First-principles data

Cs2PdH6 (Fm-3m), at 3 GPa | DFT (PBEsol) | volume: 16.6 A^3/atom